We ran r²SCAN on a C<sub>O</sub> center in bixbyite indium(III) oxide (spin magnetic moments of 0 and 1 μB in charge states +6 and +5, respectively) (remark: it has rearranged away from the named sites; one charge is never the lowest (negative U); an unsure charge correction; this method missed its lab check) and found that its transition level (+5/+6) above E<sub>v</sub> is 0.62 eV and its transition level (+5/+6) below E<sub>c</sub> is 1.05 eV.
When a vacancy of La in rhombohedral LaAlO3 in R-3c (net spin 5 μB at charge +2 and 4 μB at charge +1) is calculated with HSE, the double donor level (+1/+2) above E<sub>v</sub> is 0.21 eV and the double donor level (+1/+2) below E<sub>c</sub> is 5.26 eV.